Computed values

Crystal	Space group	Case	Theory	Remark	Result
HfTa<sub>3</sub>Si<sub>4</sub>	Pmmm	-	RPBE	-	electronic DOS in a window of about ±0.2 eV centered on the Fermi energy 0.409 states/eV per atom
In<sub>2</sub>BP<sub>2</sub>As	I-4m2	-	PBEsol	-	lowest q = 0 optical phonon frequency ν<sub>opt</sub> (minus sign if imaginary) 41.33 1/cm
zinc silicon nitride (ZnSiN<sub>2</sub>)	P3m1	uniaxial strain ε = +1% along [0001]	LDA	-	calculated energy gap 0.8 eV
SnGe<sub>4</sub>Te<sub>5</sub>	I4/mmm	under 6 GPa	PBE	-	calculated energy gap 0.0 eV
Ga4P3As	Cm	-	LDA	-	V/N 20 Å3/atom
Lu<sub>2</sub>VCrO<sub>6</sub>	P4/mmm	-	PBEsol	-	electronic DOS in a window of about ±0.2 eV centered on the Fermi energy 0.347 states/eV per atom; DOS spin polarization near E<sub>F</sub> 29.60 %; largest single-site spin moment (m<sub>max</sub>) 2.413 μ_B
Li2HfMoO6	C2	-	PW91	doubtful: it includes the strain energy of another functional's geometry	ΔE<sub>f</sub> -2.5 eV/atom
HfSn3S8	R-3m	-	PBEsol	doubtful: it includes the strain energy of another functional's geometry	ΔE<sub>f</sub> -0.7 eV/atom